Simulation summary

VTa2NbN4 (P3m1) | DFT-PBE | E_f -0.8 eV atom⁻¹
AuBiSe2 (P3m1) | DFT-PBEsol | atomic volume 29 Å³ per atom
VF2 (P42/mnm) | HSE03 | calculated band gap Eg 2.7 eV
MoSSe, two-dimensional structure, uniaxial strain of +3.6% parallel to the shortest primitive vector | GFN1-xTB (tight binding) | minimum optical phonon frequency ω_min at the Γ point (imaginary modes negative) 166.8 1/cm
CdHg2S3 (P3m1) | MACE-MPA-0 (machine-learned potential) | single-crystal elastic constant C44 12.63 GPa | Poisson's ratio νH in the Hill approximation 0.364 | longitudinal sound velocity vl (polycrystalline) 3.320 km/s | S-wave velocity of the polycrystalline material 1.536 km/s | Debye temperature from elastic wave velocities 172.0 K
simple cubic Sn | AM05 | arithmetic mean of the Voigt and Reuss shear moduli 12.83 GPa | Hill-averaged Young's modulus 35.64 GPa | single-crystal elastic constant C11 126.1 GPa | single-crystal elastic constant C12 17.13 GPa | single-crystal elastic constant C44 1.73 GPa | Poisson's ratio νH in the Hill approximation 0.389 [measured: Sn (I41/amd): Poisson's ratio 0.34 (polycrystal, rolled); Sn (β, I41/amd): Young's modulus 50 GPa (298 K); Sn (β-Sn (white), I41/amd): shear modulus 19.9 GPa]
SrPbSn2O6 (P4/mmm) | DFT-PBE | atomic volume 14 Å³ per atom
3C-GeC | DFT-PBE | average high-frequency dielectric constant 8.120 | orientationally averaged refractive index in the long-wavelength limit 2.850 | ne − no 0.000